Task: estimate the r2SCAN result for the (V_Zn–V_O) defect complex in wurtzite OZn in P6₃mc, no. 186 (q = 0) (remark: such values missed their lab check, which had only other elements).
Answer: initial-state Zn 2p BE shift vs. pristine bulk (one atom at 2.9 Å from the defect center, lower-valued of 2 distinct environments there) 1.10 eV, initial-state ΔEB(Zn 2p) w.r.t. perfect crystal (avg. of 2 atoms at r = 2.9 Å from defect center, higher-valued of 2 site types at this r) 1.27 eV, defect-induced change in the 2p binding energy of one zinc atom 3.1 Å from the center of the defect (initial-state model, relative to the perfect crystal) -0.23 eV, Zn 2p core-electron binding energy shift ΔCEBE referenced to defect-free bulk (initial-state model, mean of 2 atoms at a distance of 3.3 Å from the defect centre) -0.35 eV, defect-induced change in the 2p binding energy of one zinc atom 3.4 Å from the center of the defect (initial-state model, relative to the perfect crystal) -0.35 eV and Zn 2p core-electron binding energy shift ΔCEBE referenced to defect-free bulk (initial-state model, mean of 2 atoms at a distance of 3.8 Å from the defect centre) -0.43 eV